- bare W(110) surface, reaction Hf(NMe2)4 → C8H23HfN4* + H* (by C-H scission; Hf(NMe2)4 = tetrakis(dimethylamido)hafnium) at a full inhibitor layer of aniline (bound by aniline → C6H6N* + ½ H2; 2.0 per nm²), less one molecule per cell,, in-plane cell area 1.48 nm², pressure of the gas 10 Pa: transition-state theory on optB88-vdW//r2SCAN+rVV10 (remark: not checked against measurements; an unconfirmed saddle; with estimated vibrations) Arrhenius activation energy of the reaction from the adsorbed state (250 °C) 0.46 eV, log10 of the rate constant of the reaction from the adsorbed state in s⁻¹ (250 °C) 8.7, log10 of the reverse rate constant in s⁻¹ (250 °C) -1.5, log10 of the reaction probability per collision (250 °C) 0.0
- amorphous SiO2 with 4.1 OH per nm², reaction O-H* + AlMe2(OiPr) → O-AlMe2* + iPrOH (AlMe2(OiPr) = isopropoxodimethylaluminium) at a full inhibitor layer of acetic acid (bound by AcOH + OH* → C2H3O2* + H2O; 3.4 per nm²), 1.45 nm² cell, gas at 10 Pa: transition-state theory on rev-vdW-DF2//r2SCAN+rVV10 (remark: not checked against measurements; one patch of a glass that a learned potential made; the slab has a lower form; with estimated vibrations) Arrhenius activation energy of the reaction from the adsorbed state (250 °C) 0.94 eV, log10 of the rate constant of the reaction from the adsorbed state in s⁻¹ (250 °C) 4.0, log10 of the reverse rate constant in s⁻¹ (250 °C) 6.0, log10 of the reaction probability per collision (250 °C) -5.2
- bare TiN(100) slab, reaction [C2H3O2]* + Zr(NMe2)4 → NMe2* + [C2H3O2]Zr(NMe2)3* (Zr(NMe2)4 = tetrakis(dimethylamido)zirconium) at a full inhibitor layer of acetic acid (bound by AcOH → C2H3O2* + ½ H2; 5.6 per nm²), in-plane cell area 1.78 nm², pressure of the gas 10 Pa: transition-state theory on r2SCAN+rVV10 (remark: not checked against measurements; a higher saddle may lie on the way; an unconfirmed saddle; its electronic state is in doubt; with estimated vibrations) Arrhenius activation energy of the reaction from the adsorbed state (250 °C) 1.85 eV, log10 of the prefactor of the reaction from the adsorbed state in s⁻¹ (250 °C) 7.4, log10 of the rate constant of the reaction from the adsorbed state in s⁻¹ (250 °C) -10.4, log10 of the forward rate per site in s⁻¹, ignoring the reverse reaction (250 °C) -21.0
- a-Si₃N₄ slab terminated by NH₂ (4.3 nm⁻²) and NH (4.3 nm⁻²), reaction [C5H7O2]* + HfCp2Cl2 → Cl* + [C5H7O2]Hf(C5H5)2Cl (HfCp2Cl2 = dichlorobis(cyclopentadienyl)hafnium) at a full inhibitor layer of acetylacetone (enol) (bound by Hacac + NH2* → C5H7O2* + NH3; 3.4 per nm²), in-plane cell area 1.16 nm², pressure of the gas 10 Pa: transition-state theory on HSE06-D3(BJ)//r2SCAN+rVV10 (remark: not checked against measurements; from a constrained structure, not a true saddle; its edge-sharing tetrahedra may be unusually reactive; one patch of a glass that a learned potential made; the slab has a lower form; with estimated vibrations) Arrhenius activation energy of the reaction from the adsorbed state (250 °C) 5.85 eV, log10 of the rate constant of the reaction from the adsorbed state in s⁻¹ (250 °C) -45.0, log10 of the reaction probability per collision (250 °C) -55.9
- bare Mo(110) surface, reaction Hf(NMe2)4 → C8H23HfN4* + H* (by C-H scission; Hf(NMe2)4 = tetrakis(dimethylamido)hafnium) at a full inhibitor layer of butanal (bound by butanal → C4H7O* + ½ H2; 5.9 per nm²), in-plane cell area 1.54 nm², pressure of the gas 10 Pa: transition-state theory on r2SCAN+rVV10 (remark: not checked against measurements; a higher saddle may lie on the way; with estimated vibrations) Arrhenius activation energy of the reaction from the adsorbed state (250 °C) 2.80 eV, log10 of the prefactor of the reaction from the adsorbed state in s⁻¹ (250 °C) 9.1, log10 of the rate constant of the reaction from the adsorbed state in s⁻¹ (250 °C) -17.8, log10 of the reaction probability per collision (250 °C) -32.2
- Si0.5Ge0.5(100)-(2×1), with one H on each dimer atom, reaction Si-H* + aniline → Si-NHPh* + H2, 1.22 nm² cell, gas at 10 Pa: transition-state theory on r2SCAN+rVV10 (remark: this method missed its lab check on sticking probabilities; one random arrangement of the alloy) Arrhenius activation energy of the reaction from the adsorbed state (250 °C) 1.48 eV, log10 of the prefactor of the reaction from the adsorbed state in s⁻¹ (250 °C) 11.6, log10 of the rate constant of the reaction from the adsorbed state in s⁻¹ (250 °C) -2.7, log10 of the reverse rate constant in s⁻¹ (250 °C) -5.8, log10 of the reaction probability per collision (250 °C) -16.1
- a-HfO₂ (6.7 OH/nm²), reaction O-H* + HfCl4 → O-HfCl3* + HCl at a full inhibitor layer of bis(dimethylamino)dimethylsilane (bound by SiMe2(NMe2)2 + H* → SiC4H12N* + C2H7N; 1.7 per nm²), in-plane cell area 1.19 nm², pressure of the gas 10 Pa: transition-state theory on r2SCAN+rVV10 (remark: not checked against measurements; one patch of a glass that a learned potential made; with estimated vibrations) Arrhenius activation energy of the reaction from the adsorbed state (250 °C) 1.46 eV, log10 of the prefactor of the reaction from the adsorbed state in s⁻¹ (250 °C) 13.1, log10 of the rate constant of the reaction from the adsorbed state in s⁻¹ (250 °C) -0.9, log10 of the reaction probability per collision (250 °C) 0.0
- a-Ta₂O₅ (4.7 OH/nm²), reaction O-H* + MoO2Cl2 → O-MoO2Cl* + HCl at a full inhibitor layer of bis(dimethylamino)dimethylsilane (bound by SiMe2(NMe2)2 + H* → SiC4H12N* + C2H7N; 3.1 per nm²), less one molecule per cell,, in-plane cell area 1.27 nm², pressure of the gas 10 Pa: transition-state theory on r2SCAN+rVV10 (remark: not checked against measurements; one patch of a glass that a learned potential made; the slab has a lower form; with estimated vibrations) Arrhenius activation energy of the reaction from the adsorbed state (400 °C) 0.19 eV, log10 of the prefactor of the reaction from the adsorbed state in s⁻¹ (400 °C) 11.8, log10 of the rate constant of the reaction from the adsorbed state in s⁻¹ (400 °C) 10.4, log10 of the reverse rate constant in s⁻¹ (400 °C) 10.6, log10 of the reaction probability per collision (400 °C) -3.7